ordered SrSe0.75Te0.25 in I4/mmm, tetragonal by HSE06 -> calculated band-gap energy 2.89 eV
ReV7 in I4/mmm, tetragonal by HSE06 -> calculated band-gap energy 0.00 eV
CoIn5Lu in P4/mmm, tetragonal by HSE06 -> calculated band-gap energy 0.00 eV
Ba3MoO6 in C2/m, monoclinic, ε_biax = +1% in the (010) plane by HSE06 -> calculated band-gap energy 3.30 eV